DFT results

[HSE06] Ag3Cu7 [Pmmm] (remark: doubtful: it includes the strain energy of another functional's geometry): formation energy = 0.05 eV per atom
[PET-MAD-S 1.6 (machine-learned potential)] monoclinic YLu3Si4 [Cm]: bulk modulus = 87 GPa
[SCAN+rVV10] Na2AcSbTe4 [P2/m], P substituting for Te (next to 2 Ac, 3 Na and 1 Sb), 1 in 16 (remark: doubtful: it includes the strain energy of another functional's geometry): substitution energy = 1.90 eV
[PBEsol] trigonal Pb6Se5Te [P-3m1]: bulk modulus = 52 GPa